Simulation summary

When a Ga atom (bonded to 4 O at 1.80 to 1.91 Å) in amorphous InGaZnO4 (cooled at 3 K/ps) (defect-free, quenched sample 1) is calculated with LAK on r²SCAN geometries (remark: such values missed their lab check; a learned potential made the glass), the ⁷¹Ga quadrupolar coupling constant C_Q is 24.5 MHz.